Calculated properties

With r²SCAN, we obtain for N substituting for O (site 3 of 3) in beta-Ga2O3 in C2/m (1 in 18) a net magnetic moment of the simulation cell (spin only) of 1 μB and a maximum atom-resolved spin moment of 0.641 μB.

With GGA-PBEsol, we obtain for Cl substituting for N in δ′-Ti2N in I41/amd (1 in every 10 substituted) an electronic DOS in a window of about ±0.4 eV centered on the Fermi energy of 0.521 states/eV per atom.

With r²SCAN, we obtain for Bi substituting for Hf in HfSnS4 in P-3m1 (1 in every 4 substituted) (remark: doubtful: it includes the strain energy of another functional's geometry) a ΔE_sub of 5.6 eV.

Calculations on Cu substituting for Mg in orthorhombic MgGeN2 (1 in every 8 substituted) with DFT-LDA yield a net magnetic moment of the simulation cell (spin only) of 0.999 μB and a maximum atom-resolved spin moment of 0.453 μB.

With PBE0@PBE, we obtain for a (001) surface slab of SiO2 (ca. 9 Å thick) an E_vac − E_CBM of 3.5 eV.

With GGA-PBEsol, we obtain for the (010) surface of ZnGeN2 in P21/c (15.9 Å thick film) a surface energy γ of 1.4 J m-2.

With MACE-MPA-0 (machine-learned potential), we obtain for the (10-10) surface of NbAl5 in P6322 (4.3 Å thick film) a surface energy γ of 1.8 J m-2.

With GGA-PBEsol, we obtain for the (001) surface of La2SO6 in C2/c (4.0 Å thick film) an average nearest-neighbor distance of 1.806 angstrom, a vertical distance between the film's topmost and bottommost nuclei of 2.193 angstrom and a closest atom–atom distance of 1.482 angstrom.

Calculations on Co substituting for Fe in CrFeO3 in R-3 (1 in every 8 substituted) with GGA-PBE yield a net magnetic moment of the simulation cell (spin only) of 15 μB and a maximum atom-resolved spin moment of 3.509 μB.

With GFN1-xTB (tight binding), we obtain for B6N3As2P in P31m an effective mass of electrons of 0.56 m0.

Calculations on a neutral Cl vacancy defect (site 3 of 4) in ordered Hf0.5Ti0.5Cl4 in P2 (simulation box of 30 atoms) with DFT-LDA yield a net magnetic moment of the simulation cell (spin only) of 0.999 μB and a maximum atom-resolved spin moment of 0.786 μB.

Calculations on ScYO3 in Cm with r²SCAN yield an effective mass of electrons of 2.52 m0.

Calculations on the (11-20) surface of CoCuSn2 in P-3m1 (6.0 Å thick film) with DFT-LDA (remark: doubtful: it includes the strain energy of another functional's geometry) yield a surface energy γ of 1.4 J m-2.

With PET-OMAD-S (machine-learned potential), we obtain for a neutral P-on-Ga antisite in InGaAlP3 in P3m1 (24-atom cell, from the pure elements) a defect formation energy of 2.0 eV.

Calculations on As substituting for Se in Mo2S2SeTe in P3m1 (1 in every 4 substituted) with DFT-LDA (remark: doubtful) yield a net magnetic moment of the simulation cell (spin only) of 0.001 μB and a maximum atom-resolved spin moment of 0.000 μB.

Calculations on Os3RuP8 in C2/m with GGA-PBEsol (remark: doubtful) yield a low-frequency dielectric constant of 30.

Calculations on a neutral Si vacancy defect in Li4Mg2SiSn in Cmm2 (pure-element reservoirs, 32-atom supercell) with SevenNet-l3i5 (machine-learned potential) yield a defect formation energy of 1.6 eV.

Calculations on SnSiGe2O8 in Pmmm with GGA-PBEsol yield an effective mass of electrons of 0.24 m0.

With r²SCAN+rVV10, we obtain for a freestanding sheet of 4H-SnS2 (1 layer thick) an ionization potential (IP) of 7.1 eV. Experiment gives SnS2 (P-3m1) an ionisation energy of 6.44 eV (single crystal, 300 K, slight surface contamination, possible band bending, XPS).

Calculations on the (110) surface of TiNbSi4 in F222 (8.3 Å thick film) with GGA-PBEsol yield a surface energy γ of 2.7 J m-2.

With PW91, we obtain for the (11-20) surface of ordered MgS0.5Se0.5 in P3m1 (6.2 Å thick film) an ionization potential (IP) of 6.1 eV.

Calculations on the (010) surface of CaZrCo4Si4 in C2/m (3.8 Å thick film) with GGA-PBE yield a workfunction of 4.2 eV.

Calculations on vanadium substituting for Ti (site 3 of 4) in Ti4NbAl2C3 in R3m (doped with 6.25% vanadium) with GGA-PBEsol yield an electronic DOS in a window of about ±0.4 eV centered on the Fermi energy of 0.346 states/eV per atom.

With GGA-PBEsol, we obtain for a freestanding sheet of Hf2ZrS6 an ionization potential (IP) of 6.3 eV.